{"compound": "magnesium hafnium sulfide MgHfS₂", "space_group": "P6₃/mmc", "method": "DFT (r2SCAN)", "calculated Eg (direct) [eV]": 0.46}
{"compound": "Ba₉H₂F₁₆", "space_group": "I4/mmm", "method": "hybrid DFT (HSE06)", "calculated Eg (direct) [eV]": 4.36}
{"compound": "TiSi₂N₄", "space_group": "P3̄m1", "method": "hybrid DFT (HSE06)", "calculated Eg (direct) [eV]": 2.74}
{"compound": "Hg2SnSe4", "space_group": "I-4", "method": "hybrid DFT (HSE06)", "calculated Eg (direct) [eV]": 1.01, "calculated SOC-corrected band gap [eV]": 0.87}
{"compound": "AsP₃S₆", "space_group": "P2₁/m", "method": "HSE06+D3", "calculated Eg (direct) [eV]": 3.18, "calculated SOC-corrected band gap [eV]": 3.04, "density [g/cm^3]": 2.47, "formation energy with respect to competing phases [meV per atom]": 47}
{"compound": "MgZnBeTe3", "space_group": "P31", "method": "hybrid DFT (HSE06)", "calculated Eg (direct) [eV]": 3.21, "calculated SOC-corrected band gap [eV]": 2.82}
{"compound": "aluminum tin sulfide Al₂SnS₄", "space_group": "I4", "method": "hybrid DFT (HSE06)", "calculated Eg (direct) [eV]": 2.75}
{"compound": "BeCHF2", "space_group": "P-3m1", "method": "hybrid DFT (HSE06)", "calculated Eg (direct) [eV]": 3.92}